| crystal | space group | system | theory | remark | result | measured |
|---|---|---|---|---|---|---|
| rhombohedral ClCu₂HIrLa₄Si₃ | R3m, rhombohedral | - | r²SCAN | - | formation energy -1.02 eV/atom | - |
| rhombohedral CrGe₆Sn₆Te₁₃ | R3, rhombohedral | - | r²SCAN | - | largest atomic moment 3.87 μB; magnetisation 0.06 T; size of the spin polarisation at Fermi level 97 %; lead of parallel spins over the best other order 4 meV per magnetic atom | - |
| C15 Co₂Hf(100) slab | - | - | r²SCAN | - | surface energy 2.59 J/m2 | - |
| Ca2MgScAlSiS8 | P21/m | - | r²SCAN | - | density 2.39 g/cm³; energy above competing phases -8 meV/atom; cohesive energy 4.75 eV/atom | - |
| Ta4Nb12C15 | P3m1 | - | r²SCAN | - | volume 11.5 Å³/atom | - |
| orthorhombic Cu₇Ni₅ | Cmmm, orthorhombic | - | r²SCAN | - | formation energy 0.04 eV/atom | - |
| monoclinic K₃Mo₂O₈ | C2/c, monoclinic | - | r2SCAN+U | - | volume 17.8 Å³/atom | - |
| trigonal AgBiS₂ | P3̄m1, trigonal | spin polarisation off | r2SCAN+rVV10 | - | volume 24.1 Å³/atom | - |
| Tb6ScMg22 | R3m | - | r²SCAN | 4f levels left out | calculated band gap 0.00 eV | - |
| hexagonal Al₄₇B₉₈Lu₂ | P6/m, hexagonal | - | r²SCAN | - | volume 8.6 Å³/atom | - |
| orthorhombic Ba₃Cu₆In₂O₅Sc₂ | Pmm2, orthorhombic | - | r²SCAN | - | volume 17.4 Å³/atom | - |
| Ni2Sn | I4/mmm | - | r²SCAN | - | magnetic moment 0.00 μB/atom | - |
| ZrTi2N | Cmmm | (041) surface | r²SCAN | - | surface energy 2.26 J/m2 | - |
| rhombohedral AsBO₃ | R3, rhombohedral | - | G0W0 with spin-orbit coupling | - | calculated band gap 6.74 eV | - |
| monoclinic As₂K₂MnO₆ | P2₁, monoclinic | - | r2SCAN+U | - | density 3.16 g/cm³ | - |
| monoclinic IrLiO₆Si₂ | C2/c, monoclinic | - | r²SCAN | - | formation energy -2.28 eV/atom | - |
| monoclinic Al₂FeOsTa₂(102̄) slab | P2₁/m, monoclinic | - | r²SCAN | - | surface energy 2.62 J/m2 | - |
| triclinic Ca₂HfO₁₃Si₃Y₂(001) slab | P1̄, triclinic | - | r2SCAN+rVV10 | - | semilocal electron affinity 0.62 eV; semilocal ionisation energy 5.27 eV | - |
| rhombohedral Ba₂ClP(0001) slab | R3̄m, rhombohedral | - | r2SCAN+rVV10 | about 0.7 eV less on a face of like energy | semilocal ionisation energy 4.10 eV; semilocal electron affinity 2.77 eV | - |
| CaW6O12 | R-3 | - | r²SCAN | - | magnetic moment 0.00 μB/atom | - |
| Li3YN2 | Ia-3 | - | HSE06 | - | calculated least direct gap 3.33 eV; calculated band gap with spin-orbit coupling 3.02 eV; density 3.24 g/cm³; energy above competing phases 9 meV/atom | - |
| orthorhombic O₈V₂Zn₃ | Cmce, orthorhombic | - | r²SCAN | - | density 4.91 g/cm³; energy above competing phases 0 meV/atom; cohesive energy 4.96 eV/atom | density 5 g/cm³ |
| monoclinic O₅Sc₂Zr | C2/c, monoclinic | - | r²SCAN | - | volume 12.4 Å³/atom | - |
| Be3WN4 | Pmn21 | - | r2SCAN+rVV10 | - | density 6.26 g/cm³; energy above competing phases -2 meV/atom; cohesive energy 5.92 eV/atom | - |